{"compound": "monoclinic MgCd2ZnS4", "space_group": "Pm, no. 6", "system": "+2.4% biaxial strain in the (001) plane", "method": "r2SCAN+D4", "static k value": 8.4}